Simulation summary

monoclinic ZrO2 (P21/c), N on O's site, on the O site with 3 Zr neighbours at a mean 2.09 Å, net spin 1 μB at charge +2 and 0 μB at charge +1, in a metastable form at charge +2 by HISS (remark: one charge is never the lowest (negative U)) => offset ΔQ of the potential energy curve minima for charge states +2 and +1 2.17 amu^½ Å, largest single-atom relaxation between charge states +2 and +1 0.18 angstrom
a single Mo adatom on Al(111) with Si in a quarter of its top layer by RPBE (remark: the same calculation in r2SCAN+rVV10 missed its lab check on metal adatoms; the adatom is metastable, as it's lower once it enters or rearranges the surface; the added element's arrangement is assumed) => adsorption energy relative to the free atom (negative = bound) -3.966 eV
wurtzite AlN with In on 8.33% of the cation sites and Gd on 8.33% of the cation sites, stress-free, one quasi-random Al40In4Gd4N48 cell, single domain by GGA-PBEsol (remark: the same calculation in r2SCAN+rVV10 missed its lab check) => d33 7.3 pm/V, d31 -3.2 pm/V, d15 -4.4 pm/V, effective d33,f of a film clamped by its substrate, along c 5.04 pm/V
single titanium adatom on copper (110) subjected to 3% in-plane biaxial compression by transition-state theory on RPBE with r2SCAN+rVV10's prefactor (remark: not checked against measurements; the adatom is metastable, as it's lower once it enters or rearranges the surface) => Γ$_{hop}$ per path in the easiest direction at 25 °C 2.1e+10 s⁻¹, Γ$_{hop}$ per path in the easiest direction at 100 °C 5.5e+10 s⁻¹
dissociation of Rh(acac)(CO)$_{2}$* into Rh(CO)$_{2}$* and acac* on Rh(211) holding 11.2 B adatoms per nm², 1.78 nm² cell, acac: acetylacetonate by optB88-vdW//rev-vdW-DF2 (remark: the same calculation in rev-vdW-DF2 missed its lab check on clean surfaces' barriers; the surface itself rearranges; no saddle, and the path may rise further) => energy of the highest point on the proposed path relative to the adsorbed reactant 0.88 eV
clean (110) surface of molybdenum, band of the skeletal bend at C bonded to O and W (mixed with the skeletal bend at W bonded to five C and four Mo; skeletal bend at C bonded to three Mo, O and W; 3 modes per cell) at the reacting site after the step W(CO)6 → W(CO)5* + CO*, slab model with a cell area of 1.1 nm² by r2SCAN+rVV10 (remark: not checked against measurements; the product may have lower forms) => absolute IR intensity A per cell (E-field perpendicular to the surface) 16 km/mol
Ta$_{2}$N (P-31m, trigonal), Cd on the Ta site, rich limits from the elemental reference phases or the onset of spontaneous vacancy formation, neglecting secondary compound phases by PBEsol on r2SCAN geometries (remark: not checked against measurements) => solution energy of Cd under Ta-rich conditions, relative to bulk Cd 3.34 eV, solution energy of Cd under N-rich conditions, relative to bulk Cd 1.76 eV
α-Al$_{2}$O$_{3}$ (0001) (hydroxylated, bridging OH: 15.3 nm⁻²), Sb atom (in C4H12N2Sb; bonded to 2 N, and to O of the surface) of the adsorbed product of the step O-H* + Sb(NMe2)3 → O-Sb(NMe2)2* + HNMe2, surface concentration Γ = 0.73 nm⁻² by r2SCAN ΔSCF on r2SCAN+rVV10 geometries (remark: its lab check passed, but had no case like this; its calibration, in a metal, may not carry over; the product may have lower forms; less sure, as electrons probably drifted into a level that the hole pulls down) => BE(Sb 3d5/2) relative to E$_{vac}$ of the surface prior to adsorption (single-line experimental calibration) 534.03 eV